{"compound": "Ga3AgAs2Se2", "space_group": "P-4m2", "method": "r2SCAN", "highest polar LO phonon frequency [cm⁻¹]": 285}
{"compound": "Sn2Bi2S5", "space_group": "P-3m1", "method": "r²SCAN and r²SCAN+rVV10", "highest polar LO phonon frequency [cm⁻¹]": 254}
{"compound": "Ba2ZrTiO6", "space_group": "Fm-3m", "method": "r2SCAN", "highest polar LO phonon frequency [cm⁻¹]": 681}
{"compound": "GaAsO3", "space_group": "Cm", "method": "r2SCAN", "highest polar LO phonon frequency [cm⁻¹]": 775}
{"compound": "blödite-type Na2Mn(SO4)2·4H2O", "method": "r²SCAN+U and HSE06", "highest polar LO phonon frequency [cm⁻¹]": 3528}
{"compound": "ordered FeSe0.5S0.5", "space_group": "P4mm", "method": "r²SCAN+rVV10 and HSE06", "highest polar LO phonon frequency [cm⁻¹]": 337}
{"compound": "Zr3SrO4F6", "space_group": "Fm-3m", "method": "r2SCAN", "highest polar LO phonon frequency [cm⁻¹]": 665}
{"compound": "RuMgLa2O6", "space_group": "R-3", "method": "r²SCAN and HSE06", "highest polar LO phonon frequency [cm⁻¹]": 708}
{"compound": "GaAsO4", "space_group": "C222_1", "method": "r2SCAN", "highest polar LO phonon frequency [cm⁻¹]": 967}
{"compound": "MgZrN2", "space_group": "Pnma", "method": "r2SCAN", "highest polar LO phonon frequency [cm⁻¹]": 769}
{"compound": "PtSi3As2", "space_group": "P1", "method": "r2SCAN", "highest polar LO phonon frequency [cm⁻¹]": 465}
{"compound": "SnCs2As2", "space_group": "Ibam", "method": "r²SCAN and r²SCAN+rVV10", "highest polar LO phonon frequency [cm⁻¹]": 231}
{"compound": "K3CO3F", "space_group": "R-3c", "method": "r2SCAN", "highest polar LO phonon frequency [cm⁻¹]": 1459}
{"compound": "Nd5O10Te2Cl3", "space_group": "C2/m", "method": "r2SCAN", "highest polar LO phonon frequency [cm⁻¹]": 880}
{"compound": "Mg6CoMnO8", "space_group": "P4/mmm", "method": "r²SCAN+U and HSE06", "highest polar LO phonon frequency [cm⁻¹]": 678}
{"compound": "MnSe2O5", "space_group": "C2/c", "method": "r²SCAN+U and HSE06", "highest polar LO phonon frequency [cm⁻¹]": 912}
{"compound": "AgAlO2", "space_group": "P63/mmc", "method": "r2SCAN", "highest polar LO phonon frequency [cm⁻¹]": 820}
{"compound": "FeTlBr4", "space_group": "Pnna", "method": "r²SCAN+U+rVV10 and HSE06", "highest polar LO phonon frequency [cm⁻¹]": 310}
{"compound": "BaSO3", "space_group": "Pm", "method": "r2SCAN", "highest polar LO phonon frequency [cm⁻¹]": 992}
{"compound": "Zr3La4O12", "space_group": "P-1", "method": "r2SCAN", "highest polar LO phonon frequency [cm⁻¹]": 678}
{"compound": "MnF2", "space_group": "Pbcn", "method": "r²SCAN+U and HSE06", "highest polar LO phonon frequency [cm⁻¹]": 508}
{"compound": "MnSiON", "space_group": "Pca2_1", "method": "r²SCAN+U and HSE06", "highest polar LO phonon frequency [cm⁻¹]": 1068}
{"compound": "BaAg2Hg2O4", "space_group": "P4/nbm", "method": "r2SCAN", "highest polar LO phonon frequency [cm⁻¹]": 615}
{"compound": "ErRbS2", "space_group": "R-3m", "method": "r²SCAN and r²SCAN+rVV10", "highest polar LO phonon frequency [cm⁻¹]": 300}